First-principles data

[LDA] Li2TaNbO6 [R3] (remark: doubtful: it includes the strain energy of another functional's geometry): ΔE_mix vs. R3c LiTaO3 and R3c LiNbO3 = 2.042 meV atom⁻¹
[r2SCAN+D3(BJ)] Sn2S3Se [Cm], sheet, 1 layer: energy of cleavage = 0.28 J/m²
[r2SCAN] SnGeCSi9 [Cm], Co substituting for Si (site 6 of 9), 11.1% Co: density of states within about 0.4 eV of the Fermi energy = 0.301 states/eV per atom
[PBEsol] V2H [I41/amd], Ni substituting for V, 6.25% Ni: lattice parameter a = 5.798 angstrom, c lattice constant = 6.582 angstrom, ⟨d_NN⟩ at the dopant site = 1.793 angstrom, volume change per atom = -0.996 %
[LDA] cubic barium chloride: formation energy per atom = -2.80 eV atom⁻¹ [experiment: BaCl2 (Pnma): formation enthalpy = -2.954 eV/atom (298 K)]
[r2SCAN+D3(BJ)] BiAsSe2Te [R3m], ultrathin sheet, 1 layer: calculated energy gap = 1.27 eV
[PBEsol] Ca2Pb3Sn3 [P-4m2], substitutional Y on the Ca site (Y_Ca) (next to 4 Pb and 8 Sn), 12.5% Y (remark: doubtful): density of states within about 0.4 eV of the Fermi energy = 0.437 states/eV per atom
[PBEsol] GeSe2 [I-42d] (remark: doubtful: it includes the strain energy of another functional's geometry): formation energy per atom = -0.21 eV atom⁻¹ [experiment: GeSe2 (phase not stated): formation enthalpy = -90 kJ/mol (298 K)]
[PBEsol] HfSnO4 [Cmmm], N substituting for O (next to 2 Hf and 1 Sn), under -0.8% of biaxial strain in the (010) plane ({110} on the underlying tetragonal axes), 25% N: net magnetic moment of the simulation cell (spin only) = 1 μB, maximum local spin moment = 0.530 μB
[LDA] MnTiSb2 [P-3m1], (11-20) facet, 8.0 Å film: net magnetic moment μ = 0.96 μB per atom
[PBEsol] TiNbGe2Si2 [C2], W substituting for Nb, 25% W: density of states within about 0.4 eV of the Fermi energy = 0.343 states/eV per atom
[PBEsol] W2GeSi3 [Amm2], (010) surface, 4.6 Å film: density of states within about 0.2 eV of the Fermi energy = 0.748 states/eV per atom
[PBE+U] Mg2Zn3Te5 [R3m], (010) surface, 8.7 Å film (remark: doubtful: it includes the strain energy of another functional's geometry): specific surface energy = 0.24 J/m²
[PBE] B2 rhodium aluminide, (110) facet, 4.2 Å film: density of states within about 0.2 eV of the Fermi energy = 0.583 states/eV per atom
[PBEsol] β-tin(IV) nitride, (0001) facet, 5.2 Å film: CBM depth below vacuum = 5.61 eV
[PBEsol] SnSi2Ge3N8 [Pm]: average distance between Si and its 4 nearest neighbours = 1.787 angstrom, average distance between Sn and its 4 nearest neighbours = 1.988 angstrom